DFT results

When a neutral native Y interstitial in Y8NSe3S3 (R-3m) (30-atom host supercell, chemical potentials taken from the elemental phases) is calculated with LDA (remark: doubtful: it includes the strain energy of another functional's geometry), the formation enthalpy is 1.99 eV.
We ran mTASK on a sheet of SiTe2 (P21/c) (2 layers) and found that its conduction band minimum below the vacuum level is 2.94 eV.